Simulation summary

With PET-MAD-S 1.6 (machine-learned potential), we obtain for monoclinic SnGeSc2Te5 (Cm, no. 8) (remark: doubtful: the cell and its end members may not have kept one structure) an energy of mixing from Ge2Sc2Te5 and Sn2Sc2Te5 in the Cm structure of 2.922 meV/atom.